Computed values

## In-Ta co-doped m-Hf0.5Zr0.5O2 (P21/c), 6.25 cat% In and 6.25 cat% Ta, unstressed, disorder represented by a single Hf14Zr14In2Ta2O64 quasirandom cell
r2SCAN+rVV10 results
Born effective charge Z* of In (average): 3.68 e
Born effective charge Z* of Hf (average): 5.19 e
Born effective charge Z* of Zr (average): 5.26 e
Born effective charge Z* of Ta (average): 6.28 e
Born effective charge Z* of O (average): -2.60 e

## AlN [No. 186], O_N at the (10-10) IDB* inversion domain boundary, in the q = +1 charge state
PBEsol on r2SCAN geometries results
remark: not checked against measurements
ΔE_seg (site adjacent to the fault plane, nearest position, negative = segregation favored): -0.130 eV

## (NH2 + H)/Si(100)-(2×1) (one pair per dimer, all NH2 on one side of the row), C atom (in C5H8O2; bonded to 2 C and O) of reacted acetylacetone (enol) (inserted into a surface Si-Si bond), 0.85 nm⁻² coverage
PBEsol ΔSCF on r2SCAN+rVV10 geometries results
remark: not checked against measurements; other products may be lower
C 1s core-level shift relative to C bonded to O and 2 C in gas-phase Hacac (heavy-atom neighbors at 1.31, 1.38 and 1.49 Å): -2.54 eV

## monoclinic HfO2 [P21/c], vacancy of O, charge -2, spin 1, on the O site with 4 Hf at a mean 2.20 Å, about C1 symmetry, nucleus: O with 4 Hf at 2.12 to 2.25 Å, 2.25 Å from the atom with the most spin
r2SCAN on HSE06 geometries results
remark: the ground state is unsure
CQ(¹⁷O): -0.72 MHz
spin density integrated over the atom's Voronoi cell: 0.121 electrons

## the gas-phase ion-pair formation e⁻ + Fe(CO)3(PH3) → Fe(CO)2(PH3)⁻ + CO⁺ + e⁻
PBE0-D3(BJ)//ωB97X-D3(BJ) results
remark: not checked against measurements; the double hybrid and the other functionals disagree; a ground state's spin is unsure
thermodynamic threshold (T = 0 K): 14.60 eV

## amorphous InGaZnO4, Ga atom (bonded to 4 O; 2.37 Å from the defect) at interstitial H (charge -1; as a hydroxyl; nearest metals Ga at 2.4 Å, Ga at 2.5 Å, Ga at 2.7 Å, In at 2.8 Å and Ga at 2.9 Å)
DFT (r2SCAN) results
remark: such values missed their lab check; a learned potential made the glass; it may ionize in a larger cell; metals trap two of the electrons, and in HSE06 such forms are almost never as stable as charge +1
⁷¹Ga C_Q: 16.4 MHz
η (EFG): 0.79

## interstitial hydrogen in amorphous indium gallium zinc oxide (In:Ga:Zn = 1:1:2), charge: -1, H–Zn bonds: 1.69 Å and 1.72 Å, nearest O to H: 2.66 Å
DFT (r2SCAN) results
remark: a learned potential made the glass; this method's wavenumbers just missed their lab check
wavenumber of the stiffest harmonic H mode: 1460 cm^-1
QTAIM charge of H: -0.46 e

## individual Sr atom on a free-standing 1H-MoS2 membrane with a single-atom Mo vacancy, adsorption geometry, 80-atom sheet under periodic boundary conditions
r2SCAN+rVV10 results
highest occupied molecular orbital (HOMO) energy with respect to the vacuum on the atom's side of the sheet: -4.54 eV
LUMO energy relative to the vacuum level on the atom's side: -4.16 eV